| compound | symmetry | method | result |
|---|---|---|---|
| SbTe$_{5}$ | No. 10 | r2SCAN+rVV10 | 5s orbital population per Sb atom (occupied states) 1.9; normalized first moment of the occupied Sb 5s projected density of states about E$_{F}$ -9.05 eV; 5p orbital population per Sb atom (occupied states) 2.9; normalized first moment of the occupied Sb 5p projected density of states about E$_{F}$ -3.74 eV; 5s orbital population per Te atom (occupied states) 1.9; normalized first moment of the occupied Te 5s projected density of states about E$_{F}$ -11.29 eV |
| YMg$_{5}$Pt$_{6}$ | No. 10 | r2SCAN | mean Y Bader volume 12.9 Å3; mean Mg Bader volume 5.3 Å3; mean Pt Bader volume 26.4 Å3 |
| Sc$_{2}$Nb$_{2}$C$_{3}$ | No. 12 | r2SCAN | theoretical bandgap energy 0.00 eV |
| Hf$_{3}$CBi | No. 63 | r2SCAN | 5d orbital population per Hf atom (occupied states) 3.1; normalized first moment of the occupied Hf 5d projected density of states about E$_{F}$ -2.56 eV; 2p orbital population per C atom (occupied states) 3.3; normalized first moment of the occupied C 2p projected density of states about E$_{F}$ -3.76 eV; 6s orbital population per Bi atom (occupied states) 1.5; normalized first moment of the occupied Bi 6s projected density of states about E$_{F}$ -12.14 eV |
| CaMg$_{6}$Ag$_{4}$ | No. 187 | r2SCAN | reflectivity at 450 nm 73 %; reflectivity at 550 nm 79 %; reflectivity at 633 nm 85 %; reflectivity at 650 nm 86 % |
| CdIn$_{2}$SnBr$_{6}$ | No. 99 | r2SCAN+rVV10 | zz component of the Cd electric-field-gradient tensor in its principal axis system -0.87 ×10²¹ V/m²; EFG asymmetry (Cd) 0.00; zz component of the In electric-field-gradient tensor in its principal axis system 0.41 ×10²¹ V/m²; EFG asymmetry (In) 0.76; In quadrupolar coupling magnitude 7.64 MHz; max. NQR freq. (In) 1.21 MHz |
| MnO$_{2}$ | No. 84 | r2SCAN+U | CBM effective mass 2.10 mₑ |
| Sr$_{2}$Au$_{3}$Ga$_{6}$ | No. 189 | r2SCAN | V/N 21.3 Å3/atom |
| Ti6Sn2Si | P-62m | r2SCAN | ε$_{2}$^inter(3 eV) 16; ε$_{2}$^inter(5 eV) 12 |
| La$_{5}$Pd$_{2}$O$_{12}$ | No. 12 | r2SCAN | theoretical total gap width in the non-metallic spin channel 1.68 eV |
| RbCaBrCl$_{2}$ | No. 99 | r2SCAN+rVV10 shifted to the HSE06 gap | ordinary refractive index at 589 nm 1.67; index of refraction along c at a wavelength of 589 nm 1.68 |
| Cs$_{2}$NaTlF$_{6}$ | No. 225 | r2SCAN | incompressibility 39 GPa |
| La$_{4}$AuGaN | No. 63 | r2SCAN | λ$_{dip}$ (reflectance) 520 nm; reflectance at the local minimum of the reflection spectrum 47 % |
| SrMg$_{3}$Pt$_{2}$ | No. 12 | r2SCAN | zz component of the Sr electric-field-gradient tensor in its principal axis system 3.46 ×10²¹ V/m²; EFG asymmetry (Sr) 0.57; Sr quadrupolar coupling magnitude 25.5 MHz; max. NQR freq. (Sr) 4.13 MHz |
| SrPt$_{4}$Ge$_{12}$ | No. 204 | r2SCAN | minimum platinum–germanium bond distance d$_{min}$ 2.51 Å; minimum strontium–germanium bond distance d$_{min}$ 3.35 Å |
| Ba$_{4}$HfAs$_{4}$ | No. 137 | r2SCAN+rVV10 | ratio of bulk to shear moduli (K/G) 2.37; longitudinal wave speed c$_{L}$ 3.42 km/s; shear wave velocity 1.78 km/s; average elastic wave velocity v$_{m}$ 1.99 km/s; Debye temperature 181 K; κ$_{L}$,min 0.36 W/mK |
| Ga7S10 | R32 | r2SCAN shifted to the HSE06 gap | refractive index extrapolated to infinite wavelength 2.30; high-frequency dielectric constant ε$_{∞}$ 5.31; n at 589 nm 2.40; birefringence in the long-wavelength limit 0.021; birefringence at a wavelength of 589 nm 0.030; Abbe number 18 |
| CaIrB | Cmce | r2SCAN | calcium 3d density of states at the Fermi energy per eV per calcium atom 0.14; iridium 5d density of states at the Fermi energy per eV per iridium atom 0.23; boron 2p density of states at the Fermi energy per eV per boron atom 0.32 |
| PbMn5Cl12 | C2/m | r2SCAN+U+rVV10 | electron effective mass along [010] 1.4 mₑ; conduction-band effective mass along a 1.4 mₑ |
| YbP$_{5}$ | No. 11 | r2SCAN | single-crystal elastic constant C11 72.1 GPa; single-crystal elastic constant C12 34.2 GPa; single-crystal elastic constant C13 24.1 GPa; single-crystal elastic constant C22 150 GPa; single-crystal elastic constant C23 20.9 GPa; single-crystal elastic constant C33 137 GPa |
| Rb$_{3}$PO$_{3}$S | No. 161 | r2SCAN | 4p orbital population per Rb atom (occupied states) 6.0; rubidium 4p band centre (filled states only, valence band top at zero) -9.77 eV; 3p orbital population per P atom (occupied states) 1.5; phosphorus 3p band centre (filled states only, valence band top at zero) -5.49 eV; 2p orbital population per O atom (occupied states) 5.1; oxygen 2p band centre (filled states only, valence band top at zero) -2.52 eV |
| SrBi2O(BO3)2 | P63/m | r2SCAN+rVV10 | electron density-of-states effective mass 4.4 mₑ; conduction band effective density of states N$_{c}$ at 300 K 2.3e+20 cm^-3; splitting between the lowest and second-lowest conduction bands 0.00 eV; hole eff. mass 1.4 mₑ; hole density-of-states effective mass 2.9 mₑ; 300 K effective density of valence-band states N$_{V}$ 1.3e+20 cm^-3 |
| Sr2Fe(PO4)3 | C2/c | r2SCAN+U | zz component of the Sr electric-field-gradient tensor in its principal axis system -4.62 ×10²¹ V/m²; EFG asymmetry (Sr) 0.54; Sr quadrupolar coupling magnitude 34.1 MHz; max. NQR freq. (Sr) 5.54 MHz; zz component of the Fe electric-field-gradient tensor in its principal axis system 7.72 ×10²¹ V/m²; EFG asymmetry (Fe) 0.34 |
| LaYCu$_{2}$Bi$_{4}$ | No. 99 | r2SCAN+rVV10 | zz component of the La electric-field-gradient tensor in its principal axis system -0.10 ×10²¹ V/m²; EFG asymmetry (La) 0.00; La quadrupolar coupling magnitude 0.508 MHz; max. NQR freq. (La) 0.109 MHz; zz component of the Y electric-field-gradient tensor in its principal axis system -1.61 ×10²¹ V/m²; EFG asymmetry (Y) 0.00 |